At the r2SCAN level, an In atom (bonded to 4 O; to 5 O without the defect; 2.59 Å from the defect) at an O vacancy holding two H (charge +2; as one H on metal and a hydroxyl; the missing O was bonded to 3 In and 1 Ga; nearest metals Ga at 1.9 Å, In at 2.3 Å, In at 2.4 Å, In at 2.6 Å and In at 3.5 Å) in low-density amorphous InGaZnO₄ (5.53 g/cm³) (remark: not checked against measurements; a learned potential made the glass; includes a lasting rearrangement of the glass; without the cell's charged background, about 0.2 eV higher per unit of positive charge; with the core hole its sign may differ) shows an initial-state In 1s binding-energy shift (relative to its element's mean in the defect-free film) of 0.32 eV and an initial-state In 1s binding-energy shift (relative to the same atom without the defect) of 0.20 eV.

At the rev-vdW-DF2//r2SCAN+rVV10 level, the reaction RuO4 → RuO4 (which only trades O with the surface, and is left with no bond to it) on amorphous SiO₂ surface with a Si-CH₃ density of 4.1 nm⁻² (A = 1.45 nm² per cell) (remark: r2SCAN+rVV10 missed its lab check on barriers; a lower path may exist; may include the release of crowding strain; one patch of a glass that a learned potential made; the saddle may be that of another motion; the slab may have a lower form) shows a transition-state energy (relative to the separated reactants) of 1.99 eV.